DFT results

With r2SCAN+rVV10, we obtain for a neutral Ru-on-Cu antisite in RuNi2Cu (space group P-6m2) (36-atom cell) a density of states within about 0.4 eV of the Fermi level of 1.119 states/eV per atom, a spin polarisation near the Fermi level of -13.13 % and a largest spin moment on one atom of 1.352 μB. Calculations on orthorhombic I3Tl (001) (space group Pnma, #62) (9.6 Å slab) with DFT-r2SCAN yield a surface energy of 0.08 J/m². Calculations on Bi substituting for Ge (site 2 of 4) in SnSi7Ge8 (space group C2) (1 in 24) with DFT (LDA) yield a computed gap between filled and empty levels of 0.000 eV. With r2SCAN-L, we obtain for Yb9Si13Ge2 (space group P1) (close pair) a density of states within about 0.4 eV of the Fermi level of 0.359 states/eV per atom.